Simulation summary

rev-vdW-DF2 gives adsorbed NBN on Ru(0001) a q_Bader(ads) of -1.25 e, an adsorption-induced work function change at a coverage of one adsorbate per 1.02 nm² of -0.04 eV and a largest harmonic frequency of the adsorbed species of 1242 cm-1.